cubic Au(100)/orthorhombic Sr$_2$Ta$_2$O$_7$(010), lattice match 2 was studied in r2SCAN+rVV10 (remark: this method failed a lab check: work of separation), where its work of interfacial separation equals 0.656 J/m2.
the cubic Fe(110)/tetragonal MgF$_2$(100) interface was studied in r2SCAN+rVV10 with HSE06 band edges (remark: this method failed a lab check: a barrier's change between two metals on one substrate), where its electron injection barrier equals 2.87 eV and its hole injection barrier equals 6.76 eV.